{"formula": "Ni2Pd3Pt", "sg": "C2/m", "xc": "r2SCAN meta-GGA", "nearest neighbours (Ni–Ni) [Å]": 2.54, "nearest neighbours (Ni–Pt) [Å]": 2.54, "nearest neighbours (Ni–Pd) [Å]": 2.61}
{"formula": "Ce6Mg23Si", "sg": "Fm-3m", "xc": "r2SCAN meta-GGA", "mean Bader charge (Ce) [e]": 1.09, "mean Bader charge (Mg) [e]": -0.20, "mean Bader charge (Si) [e]": -1.94}
{"formula": "TaCrB (tantalum chromium boride)", "sg": "Pnma, no. 62", "xc": "r2SCAN meta-GGA", "states at the Fermi level [per eV per atom]": 0.36}
{"formula": "Rb₃Ac₂USe₆ (rubidium actinium uranium selenide)", "sg": "C2/m, no. 12", "xc": "r2SCAN+rVV10", "other spins edge below the valence band top [eV]": 2.24, "other spins edge above the conduction band bottom [eV]": 0.14}
{"formula": "CrNiRh2", "sg": "P4/mmm", "xc": "r2SCAN meta-GGA", "resistivity times mean free path along worst axis [×10⁻¹⁶ Ω m²]": 7.05, "spin polarisation of current [%]": 46}
{"formula": "HfZn₂Si (hafnium zinc silicide)", "sg": "P4/mmm, no. 123", "xc": "r2SCAN meta-GGA", "reflectance (450 nm) [%]": 57, "reflectance (550 nm) [%]": 52, "reflectance (633 nm) [%]": 52, "reflectance (650 nm) [%]": 51}
{"formula": "Ba₃Sr₂Mg intermetallic", "sg": "Cmmm, no. 65", "xc": "r2SCAN meta-GGA", "net magnetic moment [μB per atom]": 0.00}
{"formula": "Ni₈Pd intermetallic", "sg": "I4/mmm, no. 139", "xc": "r2SCAN meta-GGA", "log moment slope with log volume": 0.50, "hydrostatic bulk modulus [GPa]": 216}
{"formula": "Rb₃TlF₆ (rubidium thallium fluoride)", "sg": "I4/mmm, no. 139", "xc": "HSE06 hybrid DFT", "calculated band gap [eV]": 4.93}
{"formula": "Sr2LaN2", "sg": "R-3m", "xc": "r2SCAN+rVV10", "formation energy [eV per atom]": -1.06}
{"formula": "BaZnAs₂ (barium zinc arsenide)", "sg": "Cmcm, no. 63", "xc": "r2SCAN+rVV10", "reflectance (450 nm) [%]": 39, "reflectance (550 nm) [%]": 35, "reflectance (633 nm) [%]": 30, "reflectance (650 nm) [%]": 30}
{"formula": "Pt₂AuZn intermetallic", "sg": "P4/mmm, no. 123", "xc": "r2SCAN meta-GGA", "reflectance (450 nm) [%]": 55, "reflectance (550 nm) [%]": 60, "reflectance (633 nm) [%]": 57, "reflectance (650 nm) [%]": 57}